Simulation summary

At the r2SCAN+D3(BJ) level, HfTiSSe2Te (Pm) (+4.5% shear strain between [001] and [010]) shows a shear stress of 1.921 GPa.
At the HSE06+D3 level, C₂H₄S₂ (Pna2₁, No. 33) ([010]–[100] shear strain: +2.25%) shows a shear stress of 0.039 GPa.
At the DFT (PBEsol) level, MoTa₂O₈ (Cmm2, No. 35) ([010]–[001] shear strain: +4.5%) shows a shear stress of 2.451 GPa.